crystal & space group & functional & m_spin(Mo) [Bohr magnetons] \\
\hline
GaMo4S8 & F-43m, No. 216 & PBE0 & 0.19 \\
δ-MoN & P63mc & revTPSS & 0.00 \\